{"formula": "Nb6SiC2N3", "sg": "Amm2", "xc": "GGA-PBE", "remark": "doubtful: the cell and its end members may not have kept one structure", "alloy formation enthalpy from the Amm2 parent compounds Nb2CN and Nb2SiN [meV atom⁻¹]": 114.7}